cubic ordered Ga0.75Al0.25P (P-43m), chromium interstitial, an ordered alloy by HSE06 → nearest-neighbour distance d_NN of Cr (neighbour: P), charge +2 2.38 Å, nearest-neighbour distance d_NN of Cr (neighbour: P), charge +1 2.44 Å, nearest-neighbour distance d_NN of Cr (neighbour: P), charge 0 2.43 Å